formula, system, method, remark, NH3 kinetic energy perpendicular to the surface at 181.3 fs [eV], NH3 kinetic energy perpendicular to the surface at 214.3 fs [eV]
a-Si3N4 with NH2 and NH (reconstructed) + 5.2 HF nm⁻², "recoil ejection of NH3 from the surface, E_recoil = 0.5899 eV applied to NH3 as a whole along the outward surface normal, no covalent bond to the surface, N 2.21 Å below the topmost atom, 1.16 nm² surface cell, 0 K, one trajectory", r²SCAN molecular dynamics, "may be off, as the trajectory didn't conserve energy well; a learned potential made the glass", 0.21, 0.20